formula & functional & remark & change in diffusion activation energy from bulk to boundary (direction of lowest activation energy) [eV] & Ea,gb(min) − Ea,bulk + ΔE_seg [eV] \\
\hline
Al diffusion along the Σ17 (530)[001] symmetric tilt grain boundary in bcc Mo & RPBE & the same calculation in r2SCAN missed its lab check; may depend on the cell's width & -1.71 & -1.85 \\